Calculated properties

With transition-state theory on HSE06-D3(BJ)//r²SCAN+rVV10, we obtain for the reaction O-H* + O-AlMe(OiPr)* → (O)2Al(OiPr)* + CH4 (later ligand exchange; following O-H* + AlMe2(OiPr) → O-AlMe(OiPr)* + CH4; the grafted Al is bonded to one O and one OH of the surface) on amorphous SiO2 with 4.1 OH groups per square nanometer (1.45 nm² cell) (remark: r2SCAN+rVV10 missed its lab check on barriers; a higher saddle may lie on the way; one patch of a glass that a learned potential made) a lg(k/s⁻¹) at 100 °C of 0.1, a lg(k/s⁻¹) at 200 °C of 2.7, a lg(k/s⁻¹) at 300 °C of 4.4 and a lg(k/s⁻¹) at 400 °C of 5.6.
With transition-state theory on rev-vdW-DF2//r²SCAN+rVV10, we obtain for the reaction Ge2H6(g) + H* → GeH3* + GeH4(g) (exchange with a surface group; the molecule's Ge atom gives one of its own H atoms to the leaving group, and takes the surface's) at a surface Si atom at a step's edge on stepped Si(001)-2x1:H surface, SB steps, no rebonding at the edge (4.73 nm² cell) (remark: not checked against measurements) a log10 k (s⁻¹) for barrier crossing from the adsorbed state, 800 °C of 7.1.
With transition-state theory on ωB97M-V//r²SCAN+rVV10 with a CCSD(T) cluster correction, we obtain for the reaction NH3(g) → NH2* + H* (dissociative adsorption) at the two atoms of one dimer (bare Ge and bare Ge) on otherwise hydrogen-covered silicon (001)-(2×1) surface (2.36 nm² cell) (remark: r2SCAN+rVV10 missed its lab check on barriers) a log10 k (s⁻¹) for barrier crossing from the adsorbed state, 800 °C of 6.7 and a log10 k (s⁻¹) for barrier crossing from the adsorbed state, 1000 °C of 7.6.